crystal, space group, system, method, remark, result, measured
LaYNb2O8, "P2, monoclinic", -0.75% biaxial strain in the (100) plane, r2SCAN, doubtful: the result may have an error that comes from the set-up or the analysis, longest distance from Nb to its first shell of neighbours 2.264 Å, -
Cd2SnGeO6, "R3, rhombohedral", -, HSE06@PBE, -, calculated band gap 2.59 eV, -
BeO, F-43m, +1.6% biaxial strain in the (111) plane, Tersoff (force field), -, "energy relative to the unstrained cell 6.270 meV/atom; mean in-plane stress, positive in tension 8.233 GPa", -
KLaV2O7, "P4/mmm, tetragonal", -, PBE+U, -, energy of formation -2.76 eV per atom, -
WMoS4, Pmma, at 1 GPa, PBE+D3(BJ), -, longest distance from S to its first shell of neighbours 2.404 Å; change in volume -1.827 %, -
ScNaSn, F-43m, -, PBEsol, without LO-TO splitting, top optical phonon 259 cm⁻¹, -
TaW3S4Se4, "P3m1, trigonal", -, r2SCAN, doubtful, density of states within about 0.4 eV of the Fermi level 0.186 states/eV per atom, -
α-quartz silica, -, "+2% biaxial strain in the (0001) plane, other dimensions held", PET-OMAD-S+D3(BJ) (machine-learned potential), -, lowest optical phonon at the zone centre (negative if imaginary) 122.8 cm⁻¹, -
CoAgCuPd, "P3m1, trigonal", "+2.4% biaxial strain in the (0001) plane, other dimensions held", SevenNet-l3i5 (machine-learned potential), -, "energy relative to the unstrained cell 15.12 meV/atom; mean in-plane stress, positive in tension 5.997 GPa", -
In3P2Sb, "C222_1, orthorhombic", -, PET-MAD-S 1.6 (machine-learned potential), -, bulk modulus 56 GPa, -
NbMo3S8, "Pmm2, orthorhombic", +1.5% uniaxial strain along [001], PBE+D3(BJ), -, "density of states within about 0.4 eV of the Fermi level 0.238 states/eV per atom; energy relative to the unstrained cell 2.312 meV/atom; uniaxial stress, positive in tension 2.978 GPa", -
NbTaTi2Si4, Pmm2, -, PW91, -, density of states within about 0.2 eV of the Fermi level 0.537 states/eV per atom, -
Lu2AsPO8, "I-4m2, tetragonal", +1.6% biaxial strain in the (100) plane, PBEsol, -, volume 12.1 Å³ per atom, -
CuH, P63mc, "+2% biaxial strain in the (10-10) plane, other dimensions held", PBEsol, -, lowest optical phonon at the zone centre (negative if imaginary) 86.96 cm⁻¹, -
CdZn3S2Se2, "P3m1, trigonal", -2.4% biaxial strain in the (0001) plane, PBE, -, mean electron mass 0.11 electron masses, -
TiO2, P42/nmc, at 4 GPa, PBE, -, mean electron mass 0.72 electron masses, "TiO2 (anatase, I41/amd) at ambient pressure: electron mass 1 m_e (smallest effective mass, slightly oxygen-deficient)"